Simulation summary

The band of the C-C stretch of CH bonded to two C and Hf (mixed with the bend of CH bonded to two C and Hf; 2 modes per cell) at the reacting site after the step O-H* + HfCp(NMe2)3 → O-Hf(C5H5)(NMe2)2* + HNMe2 on α-cristobalite SiO2(101) slab bearing 4.9 single silanols (≡Si-OH) per square nanometer of surface (1.6 nm² supercell) was studied in DFT (PBEsol) (remark: such values missed their lab check in r2SCAN+rVV10; the product may have lower forms), where its harmonic wavenumber (intensity-weighted mean) equals 1379 cm-1.
The band of the bend of NH bonded to two Si (mixed with the torsion of OH bonded to Si; the lower in wavenumber of 2 such; one mode per cell) at the reacting site before the step O-H* + Hf(NMe2)4 → O-Hf(NMe2)3* + HNMe2 on β-Si3N4(0001) with 6.0 OH and 6.0 NH per nm² (1.5 nm² cell) was studied in DFT (PBEsol) (remark: such values missed their lab check in r2SCAN+rVV10), where its harmonic wavenumber equals 854 cm-1.
Within rev-vdW-DF2, the band of the symmetric Hf-F stretch of F bonded to two Hf (one mode per cell) on amorphous HfO2 with 6.7 F per nm² (1.2 nm² cell) (remark: such values missed their lab check in r2SCAN+rVV10; one small patch, and a learned potential made the glass) is found to have a harmonic wavenumber of 486 cm-1.
Within r2SCAN+rVV10, the band of the bend of SiH bonded to three Si (mixed with the wag of NH2 bonded to Si; 2 modes per cell) at the reacting site after the step N-H* + SiMe3(NMe2) → N-SiMe3* + HNMe2 on Si(100)-(2×1) surface made up of H–Si–Si–NH2 dimers with all NH2 groups on one side of the row (1.2 nm² supercell) (remark: the product may have lower forms) is found to have a harmonic wavenumber (intensity-weighted mean) of 615 cm-1 and a harmonic wavenumber with D in place of H of 456 cm-1.
Within rev-vdW-DF2, the band of the umbrella of CH3 bonded to Al and Ru (one mode per cell) at the reacting site after the step AlMe3 → AlMe2* + Me* on bare (0001)-oriented Ru (1.0 nm² supercell) (remark: such values missed their lab check in r2SCAN+rVV10; the product may have lower forms) is found to have a harmonic wavenumber of 1172 cm-1.
The band of the antisymmetric deformation of CH3 bonded to Al (10 modes per cell) at the reacting site after the step O-SiMe3* + Al2Me6 → O-Al2Me5* + SiMe4 (earlier: SiMe3(NMe2) binds at O-H and loses NMe2 as HNMe2) on hydroxylated α-Al2O3(0001), with 15.3 bridging OH per nm² (1.4 nm² cell) was studied in rev-vdW-DF2 (remark: such values missed their lab check in r2SCAN+rVV10; the product may have lower forms), where its harmonic wavenumber (intensity-weighted mean) equals 1415 cm-1.